Simulation summary

## Si(100)(2×1) with every dimer capped by OH on one atom and H on the other, the OH groups all on the same side of the row, recoil ejection of Si from the surface, Si kicked along the outward surface normal with 14.11 eV, bonded by 4 Si-Si bonds, 3.26 Å beneath the topmost atom, 1.18 nm² supercell, T = 0 K, single trajectory
r²SCAN molecular dynamics results
Si kinetic energy perpendicular to the surface at 53.76 fs: 3.18 eV
Si kinetic energy perpendicular to the surface at 65.36 fs: 2.62 eV
Si kinetic energy perpendicular to the surface at 77.36 fs: 2.16 eV
Si kinetic energy perpendicular to the surface at 90.86 fs: 1.80 eV
Si kinetic energy perpendicular to the surface at 105.86 fs: 1.59 eV
Si kinetic energy perpendicular to the surface at 120.86 fs: 1.48 eV